Simulation summary

* monoclinic TiGeP2O (Cc): GGA-PBEsol (remark: doubtful: the gap is so narrow that the bands may be inverted) average electron effective mass 0.49 m0
* tetragonal LiIn3P2Se2 (P-4m2): GGA-PBEsol average electron effective mass 0.09 m0
* tetragonal ZrGeO4 (I-4m2): AK13 average electron effective mass 0.66 m0
* rhombohedral CsAlC2O6 (R-3): mTASK (remark: doubtful) average electron effective mass 1.77 m0
* rhombohedral SrMgTl2Cl6 (R-3): GAM average electron effective mass 0.70 m0
* ZnCd5S4Te2 (P1): AK13 average electron effective mass 0.23 m0
* CdAl4P4Se (R3m): r²SCAN+D4 average electron effective mass 0.35 m0
* trigonal In5GaP6 (P3m1): GGA-PBEsol average electron effective mass 0.07 m0